Simulation summary

* ZnTiSc$_{2}$N (P4/mmm), -4.5% [001] uniaxial strain, lateral dimensions fixed: PBEsol+DMFT maximum long-time d-shell magnetic moment in the paramagnetic phase 0.234 μ_B, largest instantaneous d-shell moment m$_{inst}$ 1.606 μ_B, mass enhancement factor 1.147
* Ag$_{5}$NiRh$_{4}$ (P3m1): DFT-PBEsol density of electronic states g(E) within roughly 0.2 eV on either side of the Fermi level 1.064 states/eV per atom, spin polarisation near the Fermi level -15.09 %, highest spin magnetic moment among all atomic sites 0.711 μ_B
* Al$_{2}$Ga$_{4}$AsSb$_{5}$ (C2), -1% (001) biaxial strain: DFT-PBEsol effective mass of electrons 0.04 m_0
* InHfZr4N4 (Cm): DFT (LDA) density of electronic states g(E) within roughly 0.2 eV on either side of the Fermi level 0.518 states/eV per atom